Calculated properties

With GFN1-xTB (tight binding), we obtain for ordered MoS0.25Se1.75 [P3m1, #156] (-1% equibiaxial strain in (0001)) (remark: doubtful: it relaxed to a cell whose proportions differ from the given one's by over 8%) a hole effective mass (harmonic mean over directions) of 1.480 m₀, an E_strain of 1.976 meV/atom and an average in-plane stress (tensile positive) of -1.614 GPa.
With GGA-PBE, we obtain for 15R-ZnS (-3.6% [11-20] uniaxial strain, lateral dimensions fixed) a hole effective mass (harmonic mean over directions) of 0.438 m₀, an E_strain of 9.488 meV/atom and a uniaxial stress (tension positive) of -4.230 GPa. In the lab, unstrained ZnS (phase not stated) shows a hole mass of 0.59 m_e.
With GGA-PBE, we obtain for ordered Ga0.2Al0.8Sb [R3m, #160] (+1.5% biaxial strain in (0001), no Poisson relaxation) a hole effective mass (harmonic mean over directions) of 0.087 m₀, an E_strain of 4.880 meV/atom and an average in-plane stress (tensile positive) of 1.692 GPa.
With r2SCAN+D3(BJ), we obtain for HfPtS4 [P2/m] a hole effective mass (harmonic mean over directions) of 0.675 m₀.
Calculations on GeSi2 [P-3m1] with GGA-PBEsol (remark: doubtful: the gap is so narrow that the bands may be inverted) yield a hole effective mass (harmonic mean over directions) of 0.141 m₀.
With GGA-PBE, we obtain for ordered K3Ta0.5Nb0.5O8 [C2, #5] (-3% equibiaxial strain in (001)) (remark: doubtful) a hole effective mass (harmonic mean over directions) of 4.118 m₀.
With r²SCAN, we obtain for YCd2InO5 [P63/mmc, #194] a hole effective mass (harmonic mean over directions) of 1.755 m₀.
Calculations on In2O3 [R-3, #148] (shear strain of +1.8% between the [0001] and [11-20] directions) with r²SCAN (remark: doubtful) yield a hole effective mass (harmonic mean over directions) of 1.938 m₀.